| crystal | space group | method | absorption edge at α = 10 μm⁻¹ [eV] | optical reflectance for 589 nm light [%] | index of refraction at 589 nm | optical constant k at λ = 589 nm | index of refraction at 193 nm | optical constant k at λ = 193 nm |
|---|---|---|---|---|---|---|---|---|
| Pb5Sr3O8 | I4mm | DFT (r2SCAN) | 2.656 | 21.13 | 2.701 | 0.000 | 1.621 | 1.508 |